Calculations on a Zr atom (bonded to 4 N, and to 3 N of the surface) of intact adsorbed Zr(NMe2)4 on bare β-Si3N4(0001) (coverage 0.67 per nm²) with PBEsol ΔSCF on r²SCAN+rVV10 geometries (remark: not checked against measurements; the surface is metastable, as it has a lower form; partly dissociated, with a bond stretched by over 18%; less sure for a transition metal in a compound) yield a Zr 3d5/2 binding energy shift referenced to Zr bonded to 4 N in gas-phase tetrakis(dimethylamido)zirconium of 1.79 eV.
With DD-RSH-CAM, we obtain for interstitial Ar in wurtzite BeO (P63mc) (remark: the carriers may be the host's own; a lower state may be missing; a charge may not be stable; the guest may have taken a host atom's site; this method missed its lab check) a highest stable charge state of 4 e.
With DD-RSH-CAM, we obtain for the point defect Mn(Al) in YAl3N4 (Cm) (ordered-alloy cell, site 2a, N coordination number 4, mean interatomic distance to these N atoms 1.95 Å) (remark: less sure for a partly filled d or f shell; this method missed its lab check) a (3+/+) transition level above the valence band of 0.70 eV, a (3+/+) transition level below the conduction band of 3.56 eV, a (+/0) donor level above the valence band of 0.84 eV, a (+/0) donor level below the conduction band of 3.42 eV, a (0/−) acceptor level above the valence band of 1.71 eV and a (0/−) acceptor level below the conduction band of 2.55 eV.
With HSE, we obtain for the (N(O) + Cu(i)) complex in monoclinic HfO2 (charge -1, spin 1/2, on the O site with 4 Hf at a mean 2.20 Å, about C1 symmetry, nucleus: Hf with 7 O at 2.09 to 2.24 Å and 1 Cu at 2.72 Å, 2.72 Å from the atom with the most spin) (remark: hardly checked against measurements for such a metal; this charge is never the stable one; the orbital term is left out, and may be large; the isotropic part lacks core polarization) an isotropic hyperfine coupling constant of ¹⁷⁷Hf of -3.71 MHz and a dipolar ¹⁷⁷Hf hyperfine coupling constant T (A∥ = a_iso + 2T) of 3.77 MHz.
Calculations on polar orthorhombic (Pca21) Hf0.5Zr0.5O2 with Sr on 3.12% of the cation sites and compensating vacancies on 1.56% of the O sites ((001) film at 0% biaxial strain, one quasi-random Zr16Hf15SrO63 cell, uniform polarization reversal with oxygen crossing the cation planes, through Pbcm) with r²SCAN+rVV10 yield a transition-state volume per cation of 33.04 Å³ and a calculated energy gap (at the transition state) of 3.86 eV.
Calculations on the (N(O) + H(i)) complex in B1 MgO (charge +1, Cs but nearly C3v symmetry, local vibrational mode: the highest of 3, mainly a stretch of N-H) with r²SCAN yield an anharmonic fundamental wavenumber without mode coupling of 3122 1/cm, an anharmonic v = 0 → 2 transition wavenumber of 6048 1/cm, an anharmonically corrected fundamental band position after H-to-D exchange of 2321 1/cm, an anharmonicity-corrected H/D isotopic wavenumber ratio of 1.345 and a relative frequency shift due to anharmonicity Δν_anh/ν_harm of -5.7 %.
With r²SCAN on HSE06 geometries, we obtain for the (Si(C) + C(i)) complex in C (Fd-3m) (charge +1, spin 1/2, about Cs symmetry, nucleus: C with 3 C at 1.30 to 1.44 Å, part of the defect and with the most spin) (remark: in a test radical the isotropic part was over 25% off the all-electron value) a carbon-13 contact hyperfine coupling of 192 MHz and an axial component b of the carbon-13 hyperfine tensor (A∥ = a + 2b) of 71.6 MHz.
Calculations on the intermediate state in Si-O bond cleavage by HF2⁻(aq) in SiGe represented by the cluster Si(GeH3)3-OH (3 further explicit waters, etchant at 1 mol/L, associative path; at this point: adduct) with ωB97M-V/SMD//B3LYP-D4 yield a Wiberg bond index of the Si–O bond to the leaving group of 0.44, an intrinsic atomic orbital (IAO) charge on the Si center of 0.73 e, an intrinsic atomic orbital (IAO) charge of the departing oxygen of -0.82 e and a bond order (Wiberg) of the new Si–F linkage of 0.39.
With r²SCAN+rVV10, we obtain for SiH2I2(ads) on clean Al(111) (molecularly adsorbed at 0.91 per nm²) (remark: this method missed its lab check) an E_ad (negative values indicate attraction to the surface) of -1.39 eV.
Calculations on gaseous TiBr (name: titanium monobromide) with G0W0@ωB97X-D3(BJ)//ωB97X-D3(BJ) (remark: not checked against measurements) yield an IE of occupied level 1, numbered from the top with degenerate levels merged of 7.0 eV, an IE of occupied level 2, numbered from the top with degenerate levels merged of 8.0 eV, an IE of occupied level 3, numbered from the top with degenerate levels merged of 10.0 eV, an IE of occupied level 4, numbered from the top with degenerate levels merged of 10.2 eV, an IE of occupied level 5, numbered from the top with degenerate levels merged of 10.9 eV and an IE of occupied level 6, numbered from the top with degenerate levels merged of 22.5 eV.
With r²SCAN, we obtain for the (S(N) + Zn(Ga)) complex in alpha-GaN (charge 0, Cs symmetry, local vibrational mode: the 2nd highest of 3, in a phonon gap) (remark: its lab check passed, but had no case like this) a harmonic wavenumber ν̃ of 415 1/cm and a harmonic wavenumber ω for the ³⁴S-labeled defect (³⁴S replacing its own ³²S) of 405 1/cm.
Calculations on the (Va(P) + H(i)) complex in zinc blende InP (charge +1, spin 1/2, about Cs symmetry, nucleus: In with 3 P at 2.56 to 2.60 Å, with the most spin) with DD-PBE0 on HSE06 geometries (remark: this charge is never the stable one) yield a spin density integrated over the atom's Voronoi cell of 0.381 electrons.
Calculations on atomic hydrogen on Cu(100) (6 H* per cell, areal density 10.2 nm⁻², weakest-binding H at its minimum-energy site, other H* staying adsorbed) with rev-vdW-DF2 (remark: metastable, as a structure with another adatom moved lies lower) yield a vibrational wavenumber of H in the frozen host (lowest of its three modes) of 479 1/cm, a H vib. freq. (fixed host, 2nd highest of 3 modes) of 588 1/cm and a vibrational wavenumber of H in the frozen host (highest of its three modes) of 615 1/cm.
With ωB97M-V/SMD//B3LYP-D4, we obtain for the rupture of the Si–N bond of Si(NH2)F2-N(SiH3)2 (a molecular model of silicon nitride) by the OH⁻ anion together with the N(CH3)4⁺ cation in water (associative route in 1 M pre-associated etchant with 3 extra explicit solvent waters) (remark: this method missed its lab check) a Gibbs free energy change at 25 °C on going from the separated reactants to transition state 4 (breaking of the Si-N bond) of 0.9 kJ mol⁻¹ and a ΔG of the product complex vs. separated reactants (25 °C) of -80.2 kJ mol⁻¹.
Calculations on gaseous MoCl(NMe2) (name: chloro(dimethylamido)molybdenum) with G0W0@ωB97X-D3(BJ)//ωB97X-D3(BJ) (remark: not checked against measurements) yield an IE of occupied level 13, numbered from the top with degenerate levels merged of 12.5 eV, an IE of occupied level 14, numbered from the top with degenerate levels merged of 12.9 eV, an IE of occupied level 15, numbered from the top with degenerate levels merged of 13.6 eV, an IE of occupied level 16, numbered from the top with degenerate levels merged of 14.4 eV, an IE of occupied level 17, numbered from the top with degenerate levels merged of 15.6 eV and an IE of occupied level 18, numbered from the top with degenerate levels merged of 16.0 eV.
Calculations on a C atom (in C8H13Pt; bonded to 3 H and Pt; one of 2 alike) of reacted Pt(MeCp)Me3 (split into C8H13Pt (on Ge) and CH3 (on Ge)) on clean Ge(100)-p(2×2) surface with asymmetric dimers (adsorbate coverage of 0.78 per nm²) with r²SCAN ΔSCF on r²SCAN+rVV10 geometries (remark: its lab check passed, but had no case like this; other products may be lower) yield a binding energy E_b of the carbon 1s level with respect to the vacuum level of the surface without adsorbates (calibrated to one measured line) of 288.66 eV.
With HSE06 on r²SCAN geometries, we obtain for C-doped InAlP2 (P-4m2, 1.4×10²¹ cm⁻³, 12.5% of In sites substituted) (ordered alloy, charge-neutral dopants repeated periodically, cell at the pristine-host r2SCAN lattice, dopant site symmetry m (Cs), spin-orbit omitted) (remark: not checked against measurements; another form is close in energy, and other methods may prefer it) a calculated band center of the majority-spin C p states within the gap relative to E_VBM of 0.31 eV, a calculated bottom of the majority-spin C p level in the gap above the valence band edge of 0.24 eV, a calculated majority-spin C p gap-level top, E − E_VBM of 0.34 eV, a majority-spin C p gap-state occupancy of 100 % and a C character of the majority-spin C p level in the band gap of 28 %.
With ωB97X-D3(BJ), we obtain for the gas-phase ligand exchange PtH2(MeCp)(CH3) + SiH4 → PtH3(MeCp) + SiH3CH3 a reaction entropy ΔS_r (298 K, 1 bar) of 17.1 J/(mol K) and a ΣZPE(products) − ΣZPE(reactants) of 2.0 kJ mol⁻¹.
Calculations on wurtzite Al0.67Sc0.33N with 4.17% of the anions replaced by P (fully relaxed, one Al32Sc16P2N46 SQS, lowest unconstrained polarization switching pathway found for 48 f.u.) with LDA (remark: not checked against measurements) yield an energy barrier for polarization reversal of 66.3 meV per formula unit.
With HSE, we obtain for the point defect Ar(i) in ordered In0.25Al0.75P (P-43m) (alloy with an ordered atomic arrangement) (remark: the carriers may be the host's own; a lower state may be missing; the host's gap may be too narrow; this method missed its lab check) a (2+/0) transition level above the valence band of 0.74 eV and a (2+/0) transition level below the conduction band of 1.66 eV.
Calculations on a C_3≡P configuration, P substituting for the dangling-bond Si, near the Al2O3/4H-SiC(0001) interface (0.9 Å into the 4H-SiC from its (0001) silicon-face interface with Al2O3 (interface 1)) with HSE (remark: one site in one model; shallow levels aren't counted) yield a favored charge state with the Fermi energy at the 4H-SiC VBM of 1 e and a most stable charge state when E_F lies at the CBM of 4H-SiC of 0.00 e.
Calculations on C on O's site next to Y on Zr's site in monoclinic ZrO2 (P21/c) (charge +2, spin 1/2, on the O site with 3 Zr at a mean 2.09 Å, about C1 symmetry) with PBEsol on HSE06 geometries yield a total spin-up minus spin-down population of the C atoms of 0.46 electrons, a total spin-up minus spin-down population of the O atoms of 0.32 electrons, a total spin-up minus spin-down population of the Y atoms of 0.00 electrons and a total spin-up minus spin-down population of the Zr atoms of 0.22 electrons.
With ωB97M-V/SMD//B3LYP-D4, we obtain for the aqueous-phase reaction of OH⁻ with Si(SiH3)F2-SiH3 (Si cluster model) that breaks the Si-Si bond (1 M etchant, 4 more waters treated explicitly, associative channel) (remark: this method missed its lab check) a reactant-complex free energy at 25 °C, referenced to the free reactants of 17.2 kJ mol⁻¹, a free energy of TS1 with respect to the isolated reactants at 25 °C (Si–O formation with 2 H transfers) of 22.9 kJ mol⁻¹, a ΔG(separated reactants → intermediate adduct) at 25 °C of -57.0 kJ mol⁻¹, a Gibbs free energy of TS2 (Si–Si cleavage and H transfer) relative to the separated reactants at 25 °C of -14.7 kJ mol⁻¹ and a ΔG of the product complex vs. separated reactants (25 °C) of -174.5 kJ mol⁻¹.
Calculations on the (N(O) + Va(In)) complex in InGaZnO4 (P2/m) (Ga and Zn ordered in rows, charge -1, spin 1/2, on the In site with 6 O at a mean 2.19 Å and the O site with 1 Ga and 3 In at a mean 2.15 Å, about C1 symmetry, nucleus: In with 6 O at 2.08 to 2.31 Å, 3.11 Å from the atom with the most spin) with HSE (remark: this charge is never the stable one; the isotropic part lacks core polarization) yield a ¹¹⁵In isotropic hyperfine constant of 11.2 MHz and an axial hyperfine parameter b for indium-115 (with A∥ = a + 2b) of 1.81 MHz.